Relaxed structures from a DFT study of As substituting for Si at the coincidence interface of B20 CoSi(001) with Ti(0001)

They can include metastable forms and reference structures, such as a clean host or a free molecule. Learned potentials proposed many of the starting structures, and made any amorphous part.

A periodic cell (AsCo72Si71Ti60), relaxed in r2SCAN with the first 39 atoms held:
204
Lattice="8.7644 0 0 -4.3822 13.1466 0 -0.5568 0.8516 22.4265" pbc="T T T"
Ti 0.111 4.222 18.52
Ti 4.551 6.603 18.522
Ti 4.428 11.947 18.452
Ti 4.497 1.356 18.684
Ti 0.084 9.249 18.672
Ti 2.911 4.484 18.986
Ti -1.334 6.698 18.956
Ti -2.708 9.281 19.018
Ti 7.466 1.507 19.138
Ti 1.796 1.921 19.108
Ti 3.014 9.566 19.143
Ti 6.134 4.07 19.152
Ti 1.827 7.018 19.178
Ti 1.752 12.111 19.162
Ti -1.797 12.254 19.228
Si -0.18 3.221 20.836
Si 4.22 3.202 20.804
Co 0.727 5.451 20.755
Co 5.112 5.558 20.763
Si 4.209 7.787 20.784
Co 0.681 0.978 20.904
Co 5.21 1.097 20.881
Si -0.12 7.792 20.871
Co 0.829 9.996 20.851
Co 5.079 10.062 20.914
Si 4.046 12.08 20.899
Si -0.081 12.095 21.037
Si 2.914 1.052 21.503
Si -1.48 5.448 21.462
Si 2.891 5.506 21.492
Si -1.456 9.915 21.501
Co 2.01 3.299 21.65
Co -2.36 7.752 21.628
Co 6.377 3.297 21.727
Co 2.012 7.764 21.725
Si 7.277 1.048 21.767
Si 2.903 9.891 21.763
Co -2.349 12.098 21.817
Co 1.991 12.1 21.922
Co 0.376 5.915 0.529
Co 4.764 5.943 0.514
Co 0.413 1.539 0.605
Co 4.749 1.517 0.56
Si 1.257 3.778 0.567
Si 5.625 3.787 0.574
Si 1.246 8.168 0.648
Si 5.657 8.183 0.615
Co 0.371 10.275 0.667
Co 4.773 10.345 0.682
Si -3.115 12.535 0.713
Si 1.23 12.553 0.731
Si 2.627 1.588 1.422
Co 3.5 3.725 1.446
Si -1.766 5.958 1.355
Si 2.627 5.952 1.396
Si 6.998 1.596 1.456
Co -0.88 3.723 1.463
Co -0.89 8.102 1.492
Co 3.509 8.104 1.516
Si -1.756 10.342 1.488
Si 2.63 10.346 1.546
Co -0.888 12.505 1.555
Co 3.5 12.508 1.585
Co 1.304 4.638 2.738
Co 5.681 4.645 2.73
Co 1.307 0.289 2.826
Co 5.681 0.289 2.827
Si 0.429 2.418 2.828
Si 4.804 2.417 2.821
Si 0.427 6.772 2.787
Si 4.823 6.777 2.795
Co 1.298 9.016 2.801
Co 5.683 9.023 2.793
Si 0.428 11.182 2.876
Si 4.824 11.187 2.887
Si -0.946 4.594 3.601
Si 3.446 4.591 3.606
Si -0.936 8.98 3.638
Si 3.441 0.232 3.683
Si 7.822 0.234 3.697
Co 2.579 2.459 3.696
Co 6.951 2.461 3.701
Co -1.813 6.828 3.656
Co 2.571 6.827 3.659
Si 3.454 8.979 3.657
Co -1.805 11.235 3.727
Co 2.571 11.234 3.74
Co 0.376 5.906 4.926
Co 4.77 5.91 4.937
Co 0.379 1.549 5.001
Co 4.768 1.548 5.002
Si 1.247 3.769 5
Si 5.628 3.774 5.011
Si 1.257 8.158 4.991
Si 5.642 8.161 5.006
Co 0.377 10.312 4.994
Co 4.771 10.315 5.003
Si -3.124 12.556 5.072
Si 1.254 12.557 5.072
Si -1.768 5.959 5.792
Si 2.628 5.951 5.781
Co -0.894 8.124 5.843
Si 2.621 1.593 5.871
Si 6.998 1.59 5.879
Co -0.895 3.715 5.877
Co 3.499 3.716 5.878
Co 3.499 8.115 5.852
Si -1.76 10.374 5.86
Si 2.64 10.364 5.856
Co -0.887 12.514 5.935
Co 3.495 12.501 5.937
Co 1.303 4.641 7.117
Co 5.678 4.648 7.15
Si 0.432 6.793 7.117
Co 1.32 9.041 7.116
Co 1.313 0.277 7.217
Si 4.816 6.801 7.177
Co -3.079 9.04 7.152
Si 0.441 11.193 7.244
Co 1.321 13.42 7.235
Si 0.425 2.411 7.264
Si 4.817 2.413 7.282
Si 4.82 11.188 7.297
Si -0.966 4.604 7.98
Si 3.447 4.613 8.002
Co 2.586 6.808 7.961
Co -1.813 6.876 7.988
Si -0.943 8.991 7.975
Si 3.473 8.974 8.013
Co 2.586 2.468 8.113
Co -1.815 11.236 8.123
Co 2.591 11.185 8.124
Si 3.465 13.335 8.093
Si -0.936 13.365 8.109
Co 6.945 2.48 8.166
Co 0.344 5.93 9.199
Co 4.758 5.946 9.31
Si 1.284 8.134 9.268
Co 0.382 10.235 9.319
Co 0.374 1.54 9.433
Si 1.244 3.828 9.429
Co 4.784 10.248 9.443
Co 4.76 1.52 9.456
Si 5.681 8.128 9.514
Si 1.244 12.42 9.544
Si 5.61 3.836 9.572
Si -3.103 12.523 9.678
Si -1.745 6.029 10.105
Co 3.445 7.978 10.136
Co 3.43 3.902 10.249
Si 2.42 5.965 10.164
Co -0.775 8.057 10.195
Si -1.738 10.195 10.208
Si 2.606 1.601 10.281
Co -0.87 3.836 10.285
Si 2.555 10.177 10.308
Co 3.471 12.344 10.326
Co -0.884 12.481 10.34
As 6.997 1.649 10.428
Ti 5.484 5.33 11.942
Ti 0.121 5.636 11.946
Ti 1.417 8.244 11.865
Ti 1.385 3.098 12.019
Ti 0.18 10.778 11.962
Ti 0.061 0.493 12.078
Ti 4.452 2.745 12.066
Ti 4.439 8.397 12.102
Ti -3.053 11.155 12.126
Ti 1.282 13.361 12.069
Ti -1.418 8.518 12.395
Ti 7.352 3.225 12.55
Ti -1.434 13.571 12.531
Ti 2.954 5.835 12.58
Ti 2.999 11.168 12.622
Ti -1.518 6.342 14.175
Ti 7.267 1.093 14.327
Ti 2.94 3.73 14.3
Ti 1.153 6.85 14.312
Ti 2.877 8.995 14.291
Ti -3.164 9.481 14.339
Ti 1.23 1.578 14.37
Ti 5.561 4.153 14.384
Ti -1.422 11.617 14.382
Ti 1.182 12.053 14.438
Ti 0.254 4.247 14.598
Ti 4.641 6.85 14.606
Ti 0.231 9.472 14.645
Ti 4.61 1.538 14.71
Ti -4.114 12.131 14.711
Ti 2.833 5.702 16.386
Ti -1.579 8.259 16.446
Ti 7.21 3.02 16.476
Ti 2.773 10.909 16.476
Ti -1.575 13.545 16.578
Ti 1.862 3.109 16.703
Ti 6.269 5.626 16.688
Ti 0.199 6.174 16.729
Ti 1.845 8.342 16.744
Ti 0.184 0.922 16.803
Ti 4.488 8.753 16.787
Ti -2.528 10.906 16.78
Ti 1.897 13.563 16.792
Ti 4.507 3.501 16.858
Ti 0.107 11.404 16.899

A periodic cell (AsCo72Si71Ti60), relaxed in r2SCAN with the first 39 atoms held:
204
Lattice="8.7644 0 0 -4.3822 13.1466 0 -0.5568 0.8516 22.4265" pbc="T T T"
Ti 0.111 4.222 18.52
Ti 4.551 6.603 18.522
Ti 4.428 11.947 18.452
Ti 4.497 1.356 18.684
Ti 0.084 9.249 18.672
Ti 2.911 4.484 18.986
Ti -1.334 6.698 18.956
Ti -2.708 9.281 19.018
Ti 7.466 1.507 19.138
Ti 1.796 1.921 19.108
Ti 3.014 9.566 19.143
Ti 6.134 4.07 19.152
Ti 1.827 7.018 19.178
Ti 1.752 12.111 19.162
Ti -1.797 12.254 19.228
Si -0.18 3.221 20.836
Si 4.22 3.202 20.804
Co 0.727 5.451 20.755
Co 5.112 5.558 20.763
Si 4.209 7.787 20.784
Co 0.681 0.978 20.904
Co 5.21 1.097 20.881
Si -0.12 7.792 20.871
Co 0.829 9.996 20.851
Co 5.079 10.062 20.914
Si 4.046 12.08 20.899
Si -0.081 12.095 21.037
Si 2.914 1.052 21.503
Si -1.48 5.448 21.462
Si 2.891 5.506 21.492
Si -1.456 9.915 21.501
Co 2.01 3.299 21.65
Co -2.36 7.752 21.628
Co 6.377 3.297 21.727
Co 2.012 7.764 21.725
Si 7.277 1.048 21.767
Si 2.903 9.891 21.763
Co -2.349 12.098 21.817
Co 1.991 12.1 21.922
Co 0.376 5.915 0.529
Co 4.764 5.943 0.515
Co 0.413 1.538 0.604
Co 4.749 1.515 0.559
Si 1.257 3.777 0.566
Si 5.625 3.787 0.573
Si 1.246 8.167 0.649
Si 5.657 8.182 0.617
Co 0.37 10.273 0.668
Co 4.773 10.343 0.682
Si -3.117 12.532 0.713
Si 1.229 12.551 0.731
Si 2.626 1.585 1.42
Co 3.499 3.724 1.444
Si -1.766 5.957 1.355
Si 2.627 5.952 1.396
Si 6.998 1.593 1.454
Co -0.88 3.722 1.461
Co -0.891 8.101 1.494
Co 3.508 8.102 1.518
Si -1.757 10.339 1.489
Si 2.629 10.344 1.547
Co -0.889 12.501 1.554
Co 3.499 12.504 1.584
Co 1.304 4.637 2.736
Co 5.681 4.645 2.728
Co 1.305 0.284 2.824
Co 5.68 0.284 2.826
Si 0.428 2.415 2.823
Si 4.803 2.414 2.816
Si 0.427 6.771 2.789
Si 4.823 6.776 2.798
Co 1.297 9.014 2.804
Co 5.681 9.02 2.796
Si 0.426 11.178 2.877
Si 4.821 11.182 2.889
Si -0.944 4.593 3.599
Si 3.446 4.59 3.602
Si -0.938 8.976 3.642
Si 3.438 0.226 3.68
Si 7.819 0.228 3.696
Co 2.577 2.454 3.689
Co 6.951 2.457 3.694
Co -1.813 6.827 3.659
Co 2.571 6.825 3.663
Si 3.453 8.975 3.662
Co -1.808 11.229 3.729
Co 2.57 11.229 3.742
Co 0.379 5.905 4.928
Co 4.768 5.908 4.94
Co 0.378 1.542 4.993
Co 4.766 1.542 4.992
Si 1.248 3.767 4.993
Si 5.63 3.77 5.001
Si 1.256 8.155 4.995
Si 5.64 8.157 5.013
Co 0.373 10.308 4.996
Co 4.766 10.309 5.008
Si -3.131 12.548 5.073
Si 1.25 12.551 5.07
Si 2.628 5.947 5.787
Si -1.764 5.957 5.791
Si 2.618 1.582 5.861
Si 6.995 1.586 5.87
Co -0.891 3.711 5.866
Co 3.498 3.708 5.859
Co -0.893 8.12 5.853
Co 3.496 8.108 5.865
Si -1.765 10.368 5.865
Si 2.635 10.361 5.862
Co -0.893 12.508 5.931
Co 3.49 12.499 5.943
Co 1.308 4.63 7.118
Co 5.689 4.637 7.133
Si 0.438 6.787 7.126
Co 1.311 9.043 7.122
Si 0.419 2.395 7.246
Si 4.818 6.791 7.186
Co -3.085 9.035 7.161
Si 0.433 11.195 7.248
Co -3.077 13.416 7.218
Co 1.312 13.417 7.226
Si 4.818 2.407 7.265
Si 4.809 11.184 7.307
Si -0.966 4.589 7.975
Si 3.471 4.588 7.972
Co 2.583 6.792 7.985
Co -1.807 6.866 7.993
Si -0.95 8.991 7.987
Si 3.467 8.971 8.018
Co 2.597 2.451 8.092
Co 6.942 2.477 8.147
Co -1.823 11.231 8.129
Co 2.578 11.188 8.129
Si 3.439 13.345 8.109
Si -0.94 13.359 8.104
Co 0.34 5.907 9.204
Co 4.791 5.905 9.302
Si 1.263 8.177 9.269
Co 0.365 10.259 9.331
Co 0.357 1.53 9.422
Si 1.215 3.75 9.375
Co 4.755 1.526 9.451
Si 5.677 8.112 9.521
Co 4.769 10.242 9.458
Si 5.644 3.773 9.622
Si 1.253 12.473 9.553
Si -3.112 12.522 9.668
Si -1.741 5.995 10.099
Co 3.439 7.973 10.133
Co 3.428 3.868 10.23
Co -0.783 8.048 10.205
Si -1.755 10.194 10.221
Si 2.588 1.594 10.274
Si 6.964 1.6 10.314
Co -0.859 3.772 10.294
As 2.381 5.941 10.279
Si 2.547 10.2 10.309
Co 3.459 12.387 10.327
Co -0.889 12.491 10.341
Ti 1.404 8.315 11.903
Ti 0.03 0.561 12.025
Ti 4.513 2.708 12.029
Ti 1.385 3.123 11.998
Ti 5.496 5.336 11.957
Ti 0.058 5.663 11.982
Ti 0.162 10.814 11.962
Ti 4.444 8.432 12.102
Ti -3.049 11.199 12.135
Ti 1.29 13.371 12.077
Ti -1.414 8.539 12.41
Ti 7.346 3.2 12.503
Ti -1.432 13.581 12.528
Ti 2.964 5.871 12.642
Ti 3.007 11.168 12.621
Ti -1.523 6.358 14.191
Ti 7.258 1.11 14.317
Ti 2.948 3.725 14.288
Ti 1.141 6.859 14.322
Ti 2.879 8.997 14.298
Ti -3.165 9.503 14.342
Ti 1.225 1.583 14.353
Ti 5.574 4.154 14.38
Ti -1.42 11.631 14.389
Ti 1.186 12.063 14.441
Ti 0.253 4.245 14.593
Ti 4.654 6.864 14.622
Ti 4.606 1.544 14.707
Ti 0.234 9.484 14.652
Ti -4.119 12.148 14.704
Ti 2.834 5.701 16.376
Ti -1.579 8.265 16.45
Ti 7.214 3.023 16.481
Ti 2.773 10.914 16.474
Ti -1.576 13.553 16.578
Ti 1.864 3.111 16.698
Ti 6.271 5.627 16.691
Ti 0.201 6.177 16.738
Ti 1.848 8.345 16.75
Ti 0.183 0.925 16.796
Ti 4.489 8.76 16.793
Ti -2.53 10.915 16.782
Ti 1.897 13.568 16.79
Ti 4.507 3.503 16.853
Ti 0.107 11.411 16.904

A periodic cell (AsCo72Si71Ti60), relaxed in r2SCAN with the first 39 atoms held:
204
Lattice="8.7644 0 0 -4.3822 13.1466 0 -0.5568 0.8516 22.4265" pbc="T T T"
Ti 0.111 4.222 18.52
Ti 4.551 6.603 18.522
Ti 4.428 11.947 18.452
Ti 4.497 1.356 18.684
Ti 0.084 9.249 18.672
Ti 2.911 4.484 18.986
Ti -1.334 6.698 18.956
Ti -2.708 9.281 19.018
Ti 7.466 1.507 19.138
Ti 1.796 1.921 19.108
Ti 3.014 9.566 19.143
Ti 6.134 4.07 19.152
Ti 1.827 7.018 19.178
Ti 1.752 12.111 19.162
Ti -1.797 12.254 19.228
Si -0.18 3.221 20.836
Si 4.22 3.202 20.804
Co 0.727 5.451 20.755
Co 5.112 5.558 20.763
Si 4.209 7.787 20.784
Co 0.681 0.978 20.904
Co 5.21 1.097 20.881
Si -0.12 7.792 20.871
Co 0.829 9.996 20.851
Co 5.079 10.062 20.914
Si 4.046 12.08 20.899
Si -0.081 12.095 21.037
Si 2.914 1.052 21.503
Si -1.48 5.448 21.462
Si 2.891 5.506 21.492
Si -1.456 9.915 21.501
Co 2.01 3.299 21.65
Co -2.36 7.752 21.628
Co 6.377 3.297 21.727
Co 2.012 7.764 21.725
Si 7.277 1.048 21.767
Si 2.903 9.891 21.763
Co -2.349 12.098 21.817
Co 1.991 12.1 21.922
Co 0.376 5.915 0.528
Co 4.765 5.944 0.514
Co 0.414 1.539 0.605
Co 4.75 1.516 0.56
Si 1.257 3.777 0.566
Si 5.625 3.788 0.573
Si 1.247 8.169 0.647
Si 5.658 8.184 0.615
Co 0.371 10.275 0.668
Co 4.774 10.345 0.682
Si -3.115 12.534 0.713
Si 1.231 12.552 0.731
Si 2.627 1.586 1.421
Co 3.5 3.724 1.444
Si -1.766 5.958 1.354
Si 2.627 5.953 1.393
Si 6.999 1.594 1.455
Co -0.88 3.723 1.462
Co -0.891 8.104 1.491
Co 3.51 8.107 1.515
Si -1.755 10.342 1.488
Si 2.631 10.347 1.546
Co -0.887 12.504 1.555
Co 3.501 12.507 1.585
Co 1.304 4.638 2.736
Co 5.68 4.645 2.73
Co 1.308 0.288 2.827
Co 5.684 0.286 2.828
Si 0.43 2.416 2.825
Si 4.805 2.415 2.818
Si 0.425 6.774 2.781
Si 4.825 6.78 2.793
Co 1.297 9.018 2.801
Co 5.684 9.024 2.794
Si 0.429 11.181 2.878
Si 4.825 11.187 2.889
Si -0.945 4.594 3.598
Si 3.448 4.594 3.598
Co 2.571 6.836 3.644
Si -0.935 8.981 3.64
Si 3.442 0.228 3.683
Si 7.824 0.23 3.699
Co 2.581 2.457 3.695
Co 6.952 2.458 3.699
Co -1.813 6.83 3.657
Si 3.456 8.984 3.657
Co -1.804 11.233 3.73
Co 2.574 11.232 3.743
Co 0.375 5.912 4.919
Co 4.766 5.915 4.939
Co 0.382 1.545 4.999
Co 4.772 1.539 4.996
Si 1.243 3.768 4.99
Si 5.632 3.773 5.003
Si 1.258 8.164 4.99
Si 5.646 8.167 5.007
Co 0.379 10.312 4.998
Co 4.773 10.315 5.008
Si 1.257 12.549 5.072
Si -3.124 12.552 5.079
Si 2.608 5.974 5.744
Si -1.764 5.96 5.79
Co -0.89 8.124 5.849
Si 2.619 1.581 5.865
Si 7.004 1.584 5.876
Co -0.89 3.712 5.873
Co 3.499 3.707 5.859
Co 3.501 8.118 5.857
Si -1.757 10.373 5.866
Si 2.643 10.364 5.864
Co -0.886 12.511 5.938
Co 3.499 12.5 5.949
Co 1.3 4.64 7.106
Co 5.693 4.643 7.128
Si 0.436 6.792 7.12
Co 1.324 9.038 7.124
Co 1.31 0.275 7.228
Si 4.85 6.834 7.176
Co -3.069 9.044 7.163
Co 1.329 13.402 7.232
Si 0.419 2.404 7.267
Si 4.84 2.366 7.253
Si 0.444 11.189 7.254
Si 4.82 11.188 7.312
Si -0.972 4.594 7.984
As 3.461 4.597 8.005
Co 2.593 6.805 7.962
Co -1.801 6.87 7.998
Si -0.934 8.989 7.989
Si 3.479 8.972 8.024
Co 2.586 2.447 8.11
Co -1.809 11.229 8.133
Co 2.591 11.183 8.135
Si 3.455 13.345 8.12
Si -0.932 13.354 8.114
Co 6.941 2.483 8.162
Co 0.35 5.911 9.198
Co 4.802 5.915 9.329
Si 1.291 8.13 9.275
Co 0.392 10.236 9.335
Co 0.371 1.54 9.443
Co 4.768 1.518 9.454
Si 1.221 3.797 9.454
Si 5.691 8.112 9.538
Co 4.787 10.241 9.459
Si 1.267 12.457 9.564
Si 5.666 3.746 9.714
Si -3.097 12.524 9.679
Si -1.726 5.998 10.111
Co 3.455 7.956 10.14
Si 2.383 5.975 10.222
Co -0.769 8.044 10.201
Si -1.733 10.193 10.22
Si 2.607 1.597 10.287
Si 6.978 1.582 10.32
Co -0.856 3.773 10.307
Co 3.42 3.905 10.275
Si 2.566 10.177 10.313
Co 3.473 12.377 10.333
Co -0.873 12.482 10.346
Ti 5.464 5.35 11.944
Ti 1.411 8.246 11.875
Ti 0.029 0.546 12.042
Ti 1.4 3.11 12.032
Ti 0.124 5.634 11.965
Ti 0.183 10.786 11.969
Ti 4.476 2.718 12.067
Ti 4.428 8.415 12.107
Ti -3.048 11.179 12.132
Ti 1.285 13.368 12.082
Ti -1.423 8.53 12.4
Ti 7.335 3.203 12.494
Ti -1.434 13.56 12.532
Ti 2.94 5.837 12.615
Ti 3.006 11.169 12.622
Ti -1.523 6.352 14.177
Ti 7.258 1.111 14.316
Ti 2.945 3.73 14.311
Ti 1.142 6.852 14.327
Ti 2.869 8.998 14.297
Ti -3.171 9.49 14.341
Ti 1.233 1.573 14.365
Ti 5.575 4.154 14.381
Ti -1.422 11.619 14.389
Ti 1.185 12.056 14.441
Ti 0.246 4.237 14.592
Ti 4.64 6.853 14.61
Ti 4.603 1.538 14.716
Ti 0.227 9.476 14.651
Ti -4.12 12.14 14.704
Ti 2.831 5.703 16.387
Ti -1.581 8.26 16.447
Ti 7.211 3.02 16.485
Ti 2.772 10.91 16.476
Ti -1.577 13.547 16.581
Ti 1.86 3.109 16.703
Ti 6.267 5.626 16.687
Ti 0.194 6.171 16.733
Ti 1.843 8.343 16.747
Ti 0.181 0.921 16.797
Ti 4.486 8.754 16.79
Ti -2.531 10.908 16.781
Ti 1.896 13.564 16.79
Ti 4.505 3.501 16.857
Ti 0.105 11.406 16.903

A periodic cell (AsCo72Si71Ti60), relaxed in r2SCAN with the first 39 atoms held:
204
Lattice="8.7644 0 0 -4.3822 13.1466 0 -0.5568 0.8516 22.4265" pbc="T T T"
Ti 0.111 4.222 18.52
Ti 4.551 6.603 18.522
Ti 4.428 11.947 18.452
Ti 4.497 1.356 18.684
Ti 0.084 9.249 18.672
Ti 2.911 4.484 18.986
Ti -1.334 6.698 18.956
Ti -2.708 9.281 19.018
Ti 7.466 1.507 19.138
Ti 1.796 1.921 19.108
Ti 3.014 9.566 19.143
Ti 6.134 4.07 19.152
Ti 1.827 7.018 19.178
Ti 1.752 12.111 19.162
Ti -1.797 12.254 19.228
Si -0.18 3.221 20.836
Si 4.22 3.202 20.804
Co 0.727 5.451 20.755
Co 5.112 5.558 20.763
Si 4.209 7.787 20.784
Co 0.681 0.978 20.904
Co 5.21 1.097 20.881
Si -0.12 7.792 20.871
Co 0.829 9.996 20.851
Co 5.079 10.062 20.914
Si 4.046 12.08 20.899
Si -0.081 12.095 21.037
Si 2.914 1.052 21.503
Si -1.48 5.448 21.462
Si 2.891 5.506 21.492
Si -1.456 9.915 21.501
Co 2.01 3.299 21.65
Co -2.36 7.752 21.628
Co 6.377 3.297 21.727
Co 2.012 7.764 21.725
Si 7.277 1.048 21.767
Si 2.903 9.891 21.763
Co -2.349 12.098 21.817
Co 1.991 12.1 21.922
Co 0.381 5.911 0.529
Co 4.769 5.94 0.515
Co 0.418 1.534 0.604
Co 4.754 1.512 0.559
Si 1.262 3.775 0.569
Si 5.629 3.785 0.575
Si 5.662 8.18 0.618
Si 1.251 8.163 0.652
Co 0.376 10.269 0.668
Co 4.779 10.339 0.683
Si -3.111 12.53 0.715
Si 1.234 12.548 0.733
Si 2.633 1.581 1.422
Co 3.506 3.718 1.447
Si 2.633 5.947 1.398
Si -1.759 5.952 1.356
Si 7.005 1.589 1.456
Co -0.873 3.716 1.464
Co -0.883 8.094 1.497
Co 3.516 8.097 1.52
Si -1.749 10.333 1.489
Si 2.636 10.338 1.548
Co -0.881 12.494 1.557
Co 3.507 12.498 1.586
Co 1.315 4.631 2.741
Co 5.692 4.637 2.731
Co 1.318 0.277 2.826
Co 5.693 0.277 2.828
Si 0.44 2.409 2.827
Si 4.814 2.408 2.819
Si 0.437 6.763 2.794
Si 4.834 6.77 2.8
Co 1.31 9.004 2.808
Co 5.696 9.012 2.799
Si 0.438 11.168 2.881
Si 4.833 11.174 2.891
Si -0.933 4.584 3.605
Si 3.458 4.582 3.61
Si -0.923 8.964 3.648
Si 3.452 0.216 3.683
Si 7.832 0.219 3.698
Co 2.59 2.449 3.694
Co 6.962 2.45 3.698
Co -1.799 6.816 3.663
Co 2.583 6.815 3.666
Si 3.466 8.965 3.666
Co -1.793 11.216 3.733
Co 2.583 11.219 3.744
Co 0.392 5.892 4.936
Co 4.787 5.897 4.939
Co 0.395 1.532 4.992
Co 4.781 1.532 4.992
Si 1.264 3.759 5.003
Si 5.643 3.762 5.012
Si 1.274 8.137 5.008
Si 5.66 8.143 5.018
Co 0.395 10.29 5.001
Co 4.787 10.295 5.009
Si -3.111 12.537 5.073
Si 1.268 12.538 5.073
Si -1.749 5.943 5.804
Si 2.648 5.937 5.792
Si 2.639 1.571 5.858
Si 7.013 1.576 5.87
Co -0.877 3.701 5.875
Co 3.514 3.706 5.879
Co -0.875 8.096 5.861
Co 3.522 8.097 5.863
Si -1.738 10.345 5.869
Si 2.652 10.346 5.864
Co -0.869 12.484 5.931
Co 3.512 12.484 5.944
Co 1.318 4.623 7.127
Co 5.703 4.629 7.145
Co 1.342 9.011 7.136
Si 0.442 2.392 7.247
Si 0.447 6.766 7.156
Si 4.837 6.773 7.204
Co -3.046 9.017 7.168
Co -3.051 13.404 7.213
Co 1.34 13.401 7.221
Si 4.838 2.401 7.273
Si 0.461 11.161 7.265
Si 4.846 11.174 7.295
Si -0.954 4.59 7.996
Si 3.46 4.602 8.025
Co -1.79 6.829 8.027
Co 2.613 6.771 7.963
Si -0.904 8.945 8.007
Si 3.495 8.967 8.004
Co 2.621 2.417 8.075
Co 6.967 2.459 8.142
Co -1.782 11.201 8.125
Co 2.606 11.179 8.13
Si -0.909 13.329 8.088
Si 3.466 13.334 8.107
Co 0.377 5.878 9.255
Co 4.818 5.873 9.344
Si 1.339 8.056 9.32
Co 0.397 1.528 9.407
Co 4.798 1.466 9.429
Si 1.276 3.775 9.38
Co 0.416 10.191 9.361
Co 4.836 10.261 9.43
Si 5.728 8.092 9.521
Si 5.679 3.739 9.633
Si 1.289 12.433 9.569
Si -3.083 12.518 9.651
Co 3.532 7.988 10.042
Si 2.608 1.543 10.242
Co 3.481 3.726 10.177
Si -1.738 5.941 10.213
Co -0.764 7.998 10.226
Si -1.72 10.163 10.223
Si 7.003 1.574 10.305
Co -0.83 3.738 10.27
Si 2.621 10.188 10.292
Co 3.492 12.385 10.328
Co -0.859 12.456 10.322
Ti 2.509 5.828 10.467
Ti 1.305 3.105 11.916
Ti 1.351 8.456 11.865
Ti 4.49 2.677 12.021
Ti 5.138 5.399 11.96
Ti 4.402 8.642 12.01
Ti 0.127 10.857 11.99
Ti 0.046 0.568 12.054
Ti 0.123 5.63 12.087
Ti -3.039 11.23 12.102
Ti 1.296 13.391 12.082
Ti 7.255 3.296 12.439
Ti -1.457 8.568 12.412
Ti -1.435 13.511 12.482
Ti 3.009 11.184 12.629
As 2.915 6.664 12.839
Ti 2.853 4.287 13.843
Ti -1.622 6.309 14.115
Ti 7.258 1.195 14.294
Ti 2.82 9.016 14.3
Ti -3.219 9.534 14.334
Ti 1.378 1.646 14.354
Ti 5.521 4.138 14.363
Ti -1.44 11.662 14.403
Ti 1.18 12.094 14.445
Ti 0.977 6.897 14.459
Ti 0.159 4.203 14.594
Ti 0.182 9.521 14.647
Ti 4.51 1.575 14.68
Ti 4.67 6.871 14.745
Ti -4.13 12.204 14.684
Ti -1.612 8.24 16.422
Ti 7.165 3.033 16.512
Ti 2.809 5.74 16.474
Ti 2.767 10.937 16.472
Ti 1.857 3.126 16.617
Ti -1.584 13.555 16.61
Ti 6.263 5.609 16.698
Ti 1.802 8.36 16.749
Ti 0.177 0.951 16.767
Ti 4.463 3.533 16.821
Ti 0.179 6.148 16.778
Ti 4.461 8.78 16.797
Ti -2.544 10.917 16.771
Ti 1.876 13.585 16.766
Ti 0.102 11.412 16.907
